Computed values

compound, symmetry, case, method, remark, result, expt.
Ge2VSbTe5, P3m1, +1.6% biaxial strain in the (0001) plane, LDA, -, density of states within about 0.2 eV of the Fermi energy 0.448 states/eV per atom; spin polarisation in the vicinity of the Fermi level 90.67 %; max. atomic spin moment ms 1.989 μB, -
ZrReS4, P-6m2, +0.5% biaxial strain in the (0001) plane, PBE+D3(BJ), -, computed band gap Eg 0.00 eV, -
CsCuVN₂, P4̄m2, at the lattice parameters of RbCuVN₂, r2SCAN, -, density of states within about 0.2 eV of the Fermi energy 0.305 states/eV per atom; spin polarisation in the vicinity of the Fermi level 87.20 %, -
CoCuGeSi, Pm, "uniaxial [010] strain of +1.6%, laterally clamped", MACE-MPA-0 (machine-learned potential), -, "total energy per atom referenced to zero strain 1.372 meV per atom; σ (uniaxial, tension positive) 2.083 GPa", -
MnRu₃, Pmmm, -, PBE, -, mean atomic volume 13.3 Å3/atom, -
NbTiCN, Cm, -, r2SCAN, doubtful: two programs disagree under PBEsol, density of states within about 0.4 eV of the Fermi energy 0.335 states/eV per atom, -
MoWS₄, -, "2D slab, isotropic in-plane strain of +3%", HSE06, -, electron affinity (EA) 4.35 eV, -
Ga₃AlAs₃Sb, P3m1, -2.4% biaxial strain parallel to (101̄0), GFN1-xTB (tight binding), -, mean atomic volume 23.8 Å3/atom, -
cobalt dichloride, C2/m, -, rVV10, -, VRH shear modulus G 13.65 GPa; VRH-averaged elastic modulus E 35.46 GPa; max. atomic spin moment ms 2.473 μB; Poisson's ratio (Voigt–Reuss–Hill average) 0.299, "CoCl2 (rhombohedral, R-3m): ordered moment 3.1 μB (for Co, neutron diffraction)"
Al₈NAs₄Sb₃, P3m1, -, PET-OMat-S (machine-learned potential), without LO-TO splitting, highest Γ-point phonon frequency 692 cm-1, -
Zn2SSe, P-4m2, +1% biaxial strain in the (001) plane, Stillinger-Weber (force field), -, mean atomic volume 21.7 Å3/atom, -
LaNi2ZnSi, I4mm, -, PET-OMat-S (machine-learned potential), -, lowest zone-center optical phonon frequency (negative if imaginary) 50.09 cm-1, -